Simulation summary

- Sc/P co-doped tetragonal Hf0.5Zr0.5O2 (P42/nmc) with 9.38% Sc and 9.38% P on the cation sites, zero pressure, one Hf13Zr13Sc3P3O64 SQS: r2SCAN+rVV10 (remark: not checked against measurements; the tetragonal cell is distorted, and is tetragonal only on average; the cell is held, and may deform if free) mean optical permittivity 4.66
- Al,Y-codoped polar orthorhombic (Pca2_1) HfO2 with Al on 3.12% and Y on 3.12% of the cation sites and compensating vacancies on 1.56% of the O sites, zero pressure, one Hf30AlYO63 SQS: hybrid DFT (HSE06) (remark: not checked against measurements) mean optical permittivity 4.32
- monoclinic HfO2 (P21/c) alloyed with Mg and W at 3.12% and 3.12% of the metal sites, respectively, zero pressure, one Hf30MgWO64 SQS: DFT (LDA) (remark: not checked against measurements) mean optical permittivity 5.05
- tetragonal P42/nmc phase of Hf0.5Zr0.5O2 with Gd (6.25% of cation sites) and Si (3.12% of cation sites), charge-balanced by vacancies on 1.56% of the O sublattice, zero pressure, one Zr15Hf14Gd2SiO63 SQS: DFT-PBEsol (remark: not checked against measurements) mean optical permittivity 5.26
- tetragonal (P42/nmc) ZrO2:Sc,H with Sc at a cation-site fraction of 3.12% and H at an anion-site fraction of 1.56%, zero pressure, one Zr31ScO63H SQS: hybrid DFT (HSE06) (remark: not checked against measurements) mean optical permittivity 4.74
- t-HfO2:Y (P42/nmc) with 12.5% Y on the cation sublattice and 3.12% charge-compensating V_O on the O sublattice, ε_xx = ε_yy = +2% referred to the polar phase's (001) plane, this phase's own lowest-energy orientation, one SQS realization, Hf28Y4O62: DFT-PBEsol (remark: not checked against measurements; the tetragonal cell is distorted, and is tetragonal only on average) mean optical permittivity 4.88
- t-HfO2 (space group P42/nmc) with 3.12% Ca on cation sites, 1.56% compensating V_O and 3.12% uncompensated V_O, each per O site, zero pressure, one Hf31CaO61 SQS: hybrid DFT (HSE06) (remark: not checked against measurements; the tetragonal cell is distorted, and is tetragonal only on average) mean optical permittivity 4.67
- tetragonal (P42/nmc) HfO2 with Y on 12.5% of the cation sites, Ge on 6.25% of the cation sites and compensating vacancies on 3.12% of the O sites, stress-free, one quasi-random Hf26Y4Ge2O62 cell: DFT-PBEsol (remark: not checked against measurements; the tetragonal cell is distorted, and is tetragonal only on average) mean optical permittivity 4.98
- tetragonal (P42/nmc) Hf0.5Zr0.5O2:Al,H with Al at a cation-site fraction of 6.25% and H at an anion-site fraction of 3.12%, zero pressure, one Hf15Zr15Al2O62H2 SQS: DFT (r2SCAN) (remark: not checked against measurements; the tetragonal cell is distorted, and is tetragonal only on average; the cell is held, and may deform if free) mean optical permittivity 4.77
- polar Pca2₁ ZrO2 containing Ho on 18.8% of cation sites together with compensating O-site vacancies on 4.69% of O sites, zero pressure, one Zr26Ho6O61 SQS: hybrid DFT (HSE06) (remark: not checked against measurements; the polar phase is strongly distorted; a more distorted form of the stress-free polar phase is lower) mean optical permittivity 4.47
- monoclinic (P21/c) HfO2 with Sr on 3.12% of the cation sites and Nb on 6.25% of the cation sites, stress-free, one quasi-random Hf29Nb2SrO64 cell: DFT-PBEsol (remark: not checked against measurements) mean optical permittivity 5.07
- Y,Gd-codoped polar orthorhombic (Pca2_1) ZrO2 with Y on 3.12% and Gd on 3.12% of the cation sites and compensating vacancies on 1.56% of the O sites, zero pressure, one Zr30YGdO63 SQS: r2SCAN+rVV10 (remark: not checked against measurements) mean optical permittivity 4.98
- tetragonal HfO2 (P42/nmc) doped with nitrogen on 3.12% of the anion sites, charge-balanced by oxygen vacancies on 1.56% of the O sites, epitaxially matched to polar-phase (001) at -2% in-plane biaxial strain, oriented to minimize its own energy, Hf32O61N2 cell: DFT-PBEsol (remark: not checked against measurements; the tetragonal cell is distorted, and is tetragonal only on average) mean optical permittivity 5.25
- monoclinic HfO2 (P21/c) alloyed with Sr and Mo at 6.25% and 6.25% of the metal sites, respectively, zero pressure, one Hf28Sr2Mo2O64 SQS: DFT-PBEsol (remark: not checked against measurements) mean optical permittivity 5.23
- ZrO2:(Mg,Mo) in the polar Pca2₁ phase, on 6.25% and 6.25% of cation sites respectively, zero pressure, one Zr28Mg2Mo2O64 SQS: DFT (LDA) (remark: not checked against measurements) mean optical permittivity 5.69
- monoclinic (P21/c) HfO2 with Mg on 6.25% of the cation sites and Nb on 12.5% of the cation sites, stress-free, one quasi-random Hf26Nb4Mg2O64 cell: DFT (r2SCAN) (remark: not checked against measurements) mean optical permittivity 4.69
- t-ZrO2:Gd (P42/nmc) with 12.5% Gd on the cation sublattice and 3.12% charge-compensating V_O on the O sublattice, ε_xx = ε_yy = +2% referred to the polar phase's (001) plane, this phase's own lowest-energy orientation, one SQS realization, Zr28Gd4O62: DFT (LDA) (remark: not checked against measurements; the tetragonal cell is distorted, and is tetragonal only on average) mean optical permittivity 5.23
- polar orthorhombic (Pca21) Hf0.25Zr0.75O2 with La on 6.25% of the cation sites and compensating vacancies on 1.56% of the O sites, stress-free, one quasi-random Zr23Hf7La2O63 cell: DFT (r2SCAN) (remark: not checked against measurements) mean optical permittivity 4.91
- O-deficient, Ho-doped monoclinic ZrO2 (P21/c), 6.25% of cation sites holding Ho and 1.56% of O sites empty for charge neutrality, zero pressure, one Zr30Ho2O63 SQS: DFT (LDA) (remark: not checked against measurements) mean optical permittivity 5.19
- tetragonal (P42/nmc) ZrO2 with Y on 3.12% of the cation sites and H on 1.56% of the anion sites, stress-free, one quasi-random Zr31YO63H cell: DFT-PBEsol (remark: not checked against measurements) mean optical permittivity 5.57
- Al/Mo co-doped tetragonal Hf0.5Zr0.5O2 (P42/nmc) with 12.5% Al and 6.25% Mo on the cation sites, zero pressure, one Hf13Zr13Al4Mo2O64 SQS: hybrid DFT (HSE06) (remark: not checked against measurements; the tetragonal cell is distorted, and is tetragonal only on average) mean optical permittivity 4.50
- tetragonal (P42/nmc) Hf0.25Zr0.75O2 with Y on 6.25% of the cation sites and compensating vacancies on 1.56% of the O sites, stress-free, one quasi-random Zr23Hf7Y2O63 cell: DFT (LDA) (remark: not checked against measurements) mean optical permittivity 5.43
- monoclinic (P21/c) Hf0.75Zr0.25O2 with Mg on 6.25% of the cation sites and compensating vacancies on 3.12% of the O sites, stress-free, one quasi-random Hf23Zr7Mg2O62 cell: DFT (LDA) (remark: not checked against measurements) mean optical permittivity 4.90
- monoclinic ZrO2 (P21/c) alloyed with Ge and Sn at 6.25% and 6.25% of the metal sites, respectively, zero pressure, one Zr28Ge2Sn2O64 SQS: DFT (LDA) (remark: not checked against measurements) mean optical permittivity 5.23
- Ba/Ta co-doped tetragonal ZrO2 (P42/nmc) with 6.25% Ba and 12.5% Ta on the cation sites, zero pressure, one Zr26Ta4Ba2O64 SQS: DFT (LDA) (remark: not checked against measurements; the tetragonal cell is distorted, and is tetragonal only on average) mean optical permittivity 5.58
- monoclinic (P21/c) Hf0.25Zr0.75O2 with La on 12.5% of the cation sites and compensating vacancies on 3.12% of the O sites, stress-free, one quasi-random Zr21Hf7La4O62 cell: hybrid DFT (HSE06) (remark: not checked against measurements) mean optical permittivity 4.36
- monoclinic (P21/c) Hf0.5Zr0.5O2 with Sc on 6.25% of cation sites and Cl on 3.12% of anion sites, zero pressure, one Hf15Zr15Sc2O62Cl2 SQS: r2SCAN+rVV10 (remark: not checked against measurements) mean optical permittivity 4.81
- tetragonal (P42/nmc) ZrO2 with Sn on 6.25% of the cation sites, clamped to the polar phase's (001) plane at -2% biaxial strain, in its own lowest orientation, one quasi-random Zr30Sn2O64 cell: DFT (r2SCAN) (remark: not checked against measurements) mean optical permittivity 4.99
- Si/Sn co-doped tetragonal HfO2 (P42/nmc) with 6.25% Si and 6.25% Sn on the cation sites, zero pressure, one Hf28Si2Sn2O64 SQS: DFT (LDA) (remark: not checked against measurements; the tetragonal cell is distorted, and is tetragonal only on average) mean optical permittivity 5.03
- t-Hf0.25Zr0.75O2:Al (P42/nmc) with 6.25% Al on the cation sublattice and 1.56% charge-compensating V_O on the O sublattice, zero pressure, one Zr23Hf7Al2O63 SQS: hybrid DFT (HSE06) (remark: not checked against measurements; the cell is held, and may deform if free) mean optical permittivity 4.55
- Hf0.5Zr0.5O2:(Ba,W) in the polar Pca2₁ phase, on 6.25% and 6.25% of cation sites respectively, zero pressure, one Hf14Zr14Ba2W2O64 SQS: hybrid DFT (HSE06) (remark: not checked against measurements) mean optical permittivity 4.56
- monoclinic HfO2 (P21/c) alloyed with Y and P at 3.12% and 3.12% of the metal sites, respectively, zero pressure, one Hf30YPO64 SQS: DFT-PBEsol (remark: not checked against measurements) mean optical permittivity 4.82